r2SCAN gives the Co2GdB2 (101) surface (space group I4/mmm) (9.9 Å thick film) (remark: doubtful) a surface energy of 2.6 J/m2.

HSE06 predicts that a neutral Ti-on-Ta antisite defect (site 2 of 2) in TiNb2Ta3C6 (space group P-1) (24-atom supercell, elemental reference states) (remark: doubtful: it includes the strain energy of another functional's geometry) has a formation energy of -0.6 eV.